formula; space group; system; method; result
Ti4Si3Pt; Cmmm, no. 65; -; vdW-DF3-opt1; E_form -0.69 eV/atom
BaHfF6; R-3m; -; HSE; calculated smallest valence-to-conduction band gap at the same k-point 9.251 eV
half-Heusler CoNbSb; -; at the lattice parameters of CoZnSb; r²SCAN; "spin polarization ratio near the Fermi energy 69.64 %; maximum spin magnetic moment on a single atom 0.563 Bohr magnetons"
BaRaCaTeO6; F-43m, no. 216; -; HSE; calculated E_g 5.00 eV